## am-InGaZnO4, O atom (neighbours Ga at 1.84 Å (which has 4 O), Ga at 1.97 Å (5 O), In at 2.28 Å (5 O), In at 2.45 Å (6 O); 2.19 Å from the defect) at an O vacancy (charge +1; the missing O was bonded to 1 In, 1 Ga and 1 Zn; nearest metals In at 1.9 Å, Zn at 2.1 Å, Ga at 2.3 Å, In at 3.0 Å and In at 3.4 Å)
r2SCAN meta-GGA results
remark: a learned potential made the glass; it may ionize in a larger cell; this form is never the stable one in HSE06
net s spin on the atom (in its PAW sphere): 0.012 electrons
net p spin on the atom (in its PAW sphere): 0.062 electrons